Calculated properties

Compound; Symmetry; System; Theory; Remark; Result
TaCl5/θ-TaN(0001), bare Ta termination; -; coverage 1.12 × 10¹⁴ cm⁻², molecular state; r²SCAN+rVV10; "partly dissociated, with a bond stretched by over 18%; the surface is metastable, as it has a lower form; at best metastable, as a reacted form is lower in r2SCAN+rVV10"; "shortest bond length between adsorbate Ta and surface Ta 2.74 Å; shortest adsorbate–surface Cl–Ta distance 2.55 Å; largest Ta-Cl bond length change upon adsorption 0.520 Å"
CHCHNH2/CoSi2(110) with mixed Co/Si termination; -; -; rev-vdW-DF2; -; "total net Bader charge summed over the adsorbate atoms -1.02 e; work function shift on adsorption at 1 adsorbate per 1.21 nm² -0.83 eV; highest-frequency harmonic mode of the adsorbate 3306 cm-1"
freestanding ZrO2 membrane with (001) faces and 6 cation layers, derived from the polar oIII polymorph (Pca2_1); -; c-polar, 1×2 cell, 2 OH⁻ on the +P face and 2 H⁺ on the −P face, 1 Ta-for-Zr and 1 N-for-O per 53 Å² cell, dopants in the surface cation layer at the −P end; one-shot HSE06 on r²SCAN+rVV10 orbitals and geometries; the same calculation in r2SCAN+rVV10 missed its lab check; Ta dopant segregation energy from the center of the film (negative favors segregation) -0.979 eV per Ta
H2* on Al-terminated θ-CuAl2(001) with 7.5 I* per nm² already present; -; supercell area of 1.46 nm²; RPBE//rev-vdW-DF2; "the same calculation in rev-vdW-DF2 missed its lab check on clean surfaces; the surface itself rearranges; may include a further rebuilding of the surface"; "adsorbate binding energy (negative = attractive) 0.02 eV; ΔΔE_ads vs. clean surface (positive = weaker binding) 0.01 eV"
cubic boron arsenide; -; migration of the Br interstitial, path: the lowest for long-range travel, charge -1; r²SCAN; not checked against measurements; barrier height for migration 1.01 eV
amorphous In-Ga-Zn-O (In:Ga:Zn = 2:1:2); -; Zn atom (bonded to 4 O at 1.91 to 2.00 Å), melt-quench model no. 7, without defects; r²SCAN; "such values missed their lab check; a learned potential made the glass"; "⁶⁷Zn NMR quadrupolar coupling parameter C_Q 10.2 MHz; electric-field-gradient (EFG) asymmetry η 0.65"
C on O's site near the interface of amorphous Al2O3 on β-Ga2O3(-201); -; distance into β-Ga2O3 from interface 1: 3.4 Å; TASK; "one site in one model; includes a wider rearrangement of the stack; an unsure charge correction; its depth differs with its charge; the same calculation in HSE06 missed its lab check"; ε(+4/+2) above the β-Ga2O3 valence band maximum 1.88 eV
a bilayer of boron phosphide on MoSSe (Se-Mo-S from the bottom) in AbA Bc stacking; -; sites lettered from the bottom, anions in capitals, strained to a common lattice; HSE06 on r²SCAN+rVV10 geometries; not checked against measurements; calculated energy gap 1.27 eV
monoclinic zirconia; P2_1/c, No. 14; As atom occupying a Zr lattice site (AsZr), spin state with total moment 0 μB for defect charge +1 and 1 μB for defect charge 0; HISS + one-dimensional multiphonon theory with HSE06 coupling; "one charge is never the lowest (negative U); one vibration describes it poorly; the carrier changes its orbital on the way; the host also self-traps holes; depends on where the coupling is taken; such values missed their lab check badly, and real capture can be far faster"; direct MPE hole capture cross section at 300 K (initial charge 0) 2.8e-19 cm²
molybdenum disilicide; I4/mmm, No. 139; F at a vacancy trap on the Mo sublattice, F adjacent to 1 Si; PBEsol on rescaled r²SCAN geometries; not checked against measurements; "vacancy trapping energy of interstitial fluorine neglecting zero-point energy (positive when trapping is favorable) 4.27 eV; vacancy trap binding energy for the fluorine interstitial (attraction positive, r2SCAN ZPVE included) 4.28 eV"
shorted FeCAP made of (001)-oriented Pca21 Hf0.5Zr0.5O2 and (111)-oriented, titanium-terminated TiN electrodes; -; 8 cation planes thick, ordered alloy, rock-salt TiN strained to fit the film, abrupt single-domain model, polarization counted from cubic fluorite, with Hf in place of all the outermost cations at its top interface; r²SCAN+rVV10; not checked against measurements; "up-minus-down polarization difference in n-type SBH, averaged over both electrodes 0.34 eV; net energy change on reversing the polarization from down to up 0.13 J/m²; top-electrode voltage at which both polarization states are equally stable (to first order) -0.12 V"
amorphous In-Ga-Zn-O (In:Ga:Zn = 3:1:1); -; "O atom (bonded to 4 In; 3.83 Å from the defect) at an O vacancy holding one H (charge +1; as H on metal; the missing O was bonded to 3 In and 1 Zn; nearest metals In at 2.1 Å, In at 2.2 Å, Zn at 2.2 Å, In at 2.4 Å and Ga at 2.9 Å)"; HSE06 on r²SCAN geometries; "such values missed their lab check; a learned potential made the glass"; electric quadrupole coupling constant C_Q of the O-17 nucleus 1.44 MHz
luzonite-type Ga3AlAs4; -; S atom occupying an As lattice site (SAs), ordered phase of the alloy; r²SCAN with HSE06 band edges + a hydrogenic model with r²SCAN's band mass; this method missed its lab check; "(+/0) defect level above the top of the valence band 1.66 eV; donor ionization energy (+/0) 0.01 eV"
Al(acac)I adsorbed on Al-terminated NiAl(100); -; acac: acetylacetonate; RPBE//rev-vdW-DF2; the same calculation in rev-vdW-DF2 missed its lab check; formation energy relative to Al(s), CH4(g), H2O(g), HI(g) and H2(g) 2.26 eV
a single Ru adatom at an A step (with a square microfacet) of Os(0001); -; -; RPBE; the same calculation in r2SCAN+rVV10 missed its lab check on barriers; "activation energy for adatom hopping on the upper terrace 0.683 eV; diffusion barrier for hopping along the lower step edge 1.323 eV; step-descent barrier by hopping, from the upper step edge 0.827 eV; Ehrlich-Schwoebel (ES) barrier, hopping mechanism, as descent saddle minus terrace saddle -0.086 eV; Ea for step descent by exchange (initial state at the upper step edge) 1.153 eV; ΔEES for the exchange mechanism, ETS(descent) − ETS(terrace) 0.240 eV"
amorphous HfOF2; -; ligand transfer F* + HCl → Cl* + HF, which hands Cl to a top Hf atom (originally bonded to 6 F), 1.39 nm² supercell; rev-vdW-DF2//r²SCAN+rVV10; "not checked against measurements; one site of one small amorphous model"; "binding energy of the reactant on the surface before reaction (negative if bound) -0.48 eV; reaction energy at infinite separation of both reactants and products 0.27 eV; reaction energy from the separated reactants to the adsorbed products, before desorption 0.04 eV; desorption energy (E_des) of the gas-phase product 0.22 eV"